Computed values

rhombohedral Ba-Ir-Ni-Zn compound BaIrNiZn in R3m
functional: LDA
density of states N(E) averaged over approximately E_F ± 0.2 eV: 0.542 states/eV per atom
⟨v_F⟩: 3.681 10⁵ m/s

ZrAu4 in I4/m
functional: PBEsol
density of states N(E) averaged over approximately E_F ± 0.2 eV: 0.384 states/eV per atom
Hill-averaged shear modulus G_H: 43.96 GPa
Hill Young's modulus E_H: 121.5 GPa
elastic tensor component C11: 206.7 GPa
elastic tensor component C12: 149.3 GPa
elastic tensor component C13: 157.3 GPa

monoclinic dititanium trisulfide in C2/m, lattice fixed to that of Sc2S3
functional: LDA
density of states N(E) averaged over approximately E_F ± 0.2 eV: 1.067 states/eV per atom
spin polarisation of the electronic states near the Fermi level: 3.47 %
largest local magnetic moment (spin contribution): 0.172 μ_B

monoclinic niobium tungsten sulfide (NbWS4) in C2/m
functional: r²SCAN
density of states N(E) averaged over approximately E_F ± 0.2 eV: 0.500 states/eV per atom

cubic Pt-Ag compound Pt7Ag in Fm-3m
functional: LAK
remark: doubtful
density of states N(E) averaged over approximately E_F ± 0.2 eV: 1.284 states/eV per atom

monoclinic GaAl3N3As in Cm, at 6 gigapascals
functional: HSE06
density of states N(E) averaged over approximately E_F ± 0.2 eV: 0.030 states/eV per atom

tetragonal Ag-Al compound Ag8Al in I4/mmm
functional: LDA
density of states N(E) averaged over approximately E_F ± 0.2 eV: 0.283 states/eV per atom

orthorhombic scandium zirconium nitride (Sc2ZrN3) in Immm, [010] axis strained uniaxially by -1.5%
functional: LDA
density of states N(E) averaged over approximately E_F ± 0.2 eV: 0.178 states/eV per atom
strain energy per atom: 3.993 meV atom⁻¹
stress along the uniaxial loading direction (positive for tension): -7.940 GPa

rhombohedral Sr-Pt-Sn compound Sr2Pt3Sn in R-3m, lattice fixed to that of Sr2Rh3Sn
functional: HSE06
density of states N(E) averaged over approximately E_F ± 0.2 eV: 0.385 states/eV per atom

trigonal iron gallium germanide (Fe2Ga2Ge) in P-3m1
functional: PBEsol+SOC
remark: not the ground state
density of states N(E) averaged over approximately E_F ± 0.2 eV: 0.903 states/eV per atom
largest local magnetic moment (spin contribution): 1.710 μ_B
maximum absolute local orbital moment: 0.050 μ_B

rhombohedral PtNiGe2Si2 in R-3m
functional: optPBE-vdW
density of states N(E) averaged over approximately E_F ± 0.2 eV: 0.337 states/eV per atom

orthorhombic W-Ir-Pt compound W2IrPt in Cmmm
functional: PBEsol
density of states N(E) averaged over approximately E_F ± 0.2 eV: 0.595 states/eV per atom
⟨v_F⟩: 4.734 10⁵ m/s
Hill-averaged shear modulus G_H: 192.7 GPa
Hill Young's modulus E_H: 488.2 GPa
Poisson's ratio (Hill): 0.267
polycrystalline P-wave velocity: 5.365 km/s